Calculated properties

formula & space group & case & method & remark & electron effective mass [m0] \\
\hline
ilmenite-type MnNiO3 & R-3 & +1.5% uniaxial strain along [1-100] & DFT-PBE & not the ground state; doubtful: the gap is so narrow that the bands may be inverted & 2.32 \\
ordered Mg0.125Zn0.875O & Cm, #8 & uniaxially strained by +3% along [100] & PBE+D3(BJ) & - & 0.18 \\
PdPtS4 & - & 2D sheet, in-plane ε_xx = ε_yy = -3% & rev-vdW-DF2 & - & 0.50 \\
ordered Ge1.5Si1.5N4 & Imm2, #44 & uniaxially strained by +2.25% along [100] & PBEsol+D3 & - & 0.37 \\
Cu4ClI3 & Cm & - & GFN1-xTB (tight binding) & - & 0.23 \\
Cl2Cu2P2Si & Fmm2, #42 & - & DFT-PBE & doubtful & 0.40 \\
Na2PdC2 & P-3m1 & +2.4% biaxial strain in the (0001) plane & DFT (LDA) & - & 0.20 \\
ordered Ge0.5Si0.5N & P3m1, #156 & - & PBE+D3(BJ) & - & 0.51 \\